Simulation summary

LAK on r²SCAN geometries run on amorphous InGaZnO4, O atom (bonded to 1 In, 1 Ga and 1 Zn; 3.41 Å from the defect) at interstitial H (charge -1; as a hydroxyl; nearest metals Zn at 2.3 Å, Zn at 2.5 Å, Zn at 2.6 Å, In at 2.7 Å and Ga at 3.3 Å) (remark: such values missed their lab check; a learned potential made the glass; it may ionize in a larger cell; metals trap two of the electrons, and in HSE06 such forms are almost never as stable as charge +1) finished: quadrupole coupling C_Q of ¹⁷O = 4.27 MHz